DFT results

Within r2SCAN + SOC + Boltzmann transport with a constant relaxation time, Sc2Ir5SiB2 [P4/mbm] (r2SCAN structure) (remark: the same calculation in r2SCAN missed its lab check on Hall coefficients for a constant mean free path; so anisotropic that a polycrystal's value can lie far from the mean) is found to have an ordinary weak-field Hall coefficient at 295 K (negative if electron-like) (field along a) of -2.40 ×10⁻¹⁰ m³/C, an ordinary weak-field Hall coefficient at 295 K (negative if electron-like) (field along c) of -33.3 ×10⁻¹⁰ m³/C and an ordinary weak-field Hall coefficient at 295 K (negative if electron-like) (averaged over directions) of -12.7 ×10⁻¹⁰ m³/C.